We ran r²SCAN+rVV10 on the reaction H* + H* → H2(g) (recombinative desorption) at neighbouring atoms of two dimers in one row (Ge-H and Ge-H) on H-covered Ge(001)-2×1 doped with a single As atom at the first atom's dimer-partner site (H-free As, 2.56 nm² cell) (remark: not checked against measurements) and found that its reaction energy including product desorption is 1.55 eV, its surface reaction energy excluding product desorption is 1.48 eV and its E_des of the gaseous product is 0.07 eV.